{"compound": "Ge5SiN8", "space_group": "No. 166", "system": "point defect Bi_Ge (4-fold site), on 1 of 10 sublattice sites", "method": "r²SCAN", "substitution energy [eV]": 4.59}
{"compound": "Nb2W2SSe7", "space_group": "Pm", "system": "Br substituting for Se (site 7 of 7), 1 in 14", "method": "SevenNet-0 (machine-learned potential)", "remark": "doubtful: it includes the strain energy of another functional's geometry", "substitution energy [eV]": -0.08}